First-principles data

| Crystal | Space group | System | experiment | Functional | Remark | Result |
|---|---|---|---|---|---|---|
| orthorhombic Na₃SbS₂Se₂ | Fmm2 | - | - | DFT-r2SCAN | - | relative permittivity εr (electronic contribution, averaged over directions) 4.704; polarization-averaged long-wavelength refractive index 2.169 |
| Ra2ZrSnO6 | Fm-3m | -1% biaxial strain in the (001) plane | - | r²SCAN+D3(BJ) | - | relative permittivity εr (electronic contribution, averaged over directions) 4.369; polarization-averaged long-wavelength refractive index 2.090; signed birefringence (nε − nω) 0.000 |
| monoclinic Rb₄CsF₅ | C2/m | - | - | DFT-r2SCAN | - | relative permittivity εr (electronic contribution, averaged over directions) 2.095; polarization-averaged long-wavelength refractive index 1.447 |
| orthorhombic Zn₆STe₅ | C222 | - | - | DFT-PBEsol | doubtful | relative permittivity εr (electronic contribution, averaged over directions) 8.716; average lattice thermal conductivity at 300 K 8.924 W/m-K; average κL at 300 K (isotopically pure) 9.199 W/m-K; polarization-averaged long-wavelength refractive index 2.952 |
| tetragonal AlInBaTe₄ | P4/nbm | - | - | DFT-PBEsol | doubtful | relative permittivity εr (electronic contribution, averaged over directions) 8.367; average lattice thermal conductivity at 300 K 1.397 W/m-K; κ_lat ⊥ c at 300 K 1.220 W/m-K; κph ∥ c at 300 K 1.749 W/m-K; average κL at 300 K (isotopically pure) 1.407 W/m-K; polarization-averaged long-wavelength refractive index 2.893 |
| monoclinic Tl₂Na₃Br₅ | C2/m | - | - | DFT-PBEsol | - | relative permittivity εr (electronic contribution, averaged over directions) 3.784; polarization-averaged long-wavelength refractive index 1.945 |
| rocksalt PbTe | Fm3̄m | +2.25% uniaxial strain along [110], other dimensions held | unstrained PbTe (Fm-3m): electronic permittivity = 32.8 (low temperature), refractive index = 5.67 (n_infinity, electronic long-wavelength limit) | DFT-r2SCAN | doubtful | relative permittivity εr (electronic contribution, averaged over directions) 22.05; polarization-averaged long-wavelength refractive index 4.695 |
| monoclinic NbTaSr₂F₁₄ | Pm | - | - | r²SCAN+D3(BJ)-ATM | - | relative permittivity εr (electronic contribution, averaged over directions) 2.446; polarization-averaged long-wavelength refractive index 1.564 |
| trigonal Zn₅CdS₄Se₂ | P3m1 | +6.75% shear strain between [0001] and [11-20] | - | DFT-PBEsol | doubtful | relative permittivity εr (electronic contribution, averaged over directions) 6.625; polarization-averaged long-wavelength refractive index 2.574 |
| monoclinic Zn₂Mg₂STe₃ | Cm | - | - | r²SCAN+D3(BJ)-ATM | - | relative permittivity εr (electronic contribution, averaged over directions) 5.938; polarization-averaged long-wavelength refractive index 2.437 |
| orthorhombic CuYBaSe₃ | Cmcm | - | - | DFT-PBEsol | doubtful | relative permittivity εr (electronic contribution, averaged over directions) 7.931; polarization-averaged long-wavelength refractive index 2.816 |
| zincblende BeTe | - | - | electronic permittivity = 7 (zinc blende, 298 K, infrared reflection), refractive index = 2.65 (at 589 nm) | DFT-r2SCAN | - | relative permittivity εr (electronic contribution, averaged over directions) 6.879; polarization-averaged long-wavelength refractive index 2.623; signed birefringence (nε − nω) 0.000 |